First-principles data

- thermally driven ALD of Mo on Mo(110) with molybdenum 2,4-pentanedionate, Mo(C5H7O2)3, followed by CH₃CH(CH₃)OH, doses: 10 Pa for 2 s then 100 Pa for 10 s, with 5 s purges, acac: acetylacetonate: a mean-field microkinetic model on rev-vdW-DF2 (worse than guessing on published processes) (remark: this model missed its lab check; the precursor already loosens a ligand as it lands; the model has no sink for the precursor's carbon, so any that stays limits growth; no growth of Mo, with solid MoC favoured; that may be false, as this functional puts deposition too far uphill) net Mo GPC at 100 °C 0.00 atoms/nm²